r²SCAN+rVV10, calibrated run on tetragonal Ba3Fe2O6 (I4/mmm), element: Fe finished: ⁵⁷Fe isomer shift = 0.41 mm/s
r2SCAN run on TaPd8 (I4/mmm) finished: density = 12.66 g/cc, formation energy with respect to competing phases = -38 meV/atom, cohesive energy (E_coh) = 4.84 eV atom⁻¹, density of states at the Fermi level = 0.63 per eV per atom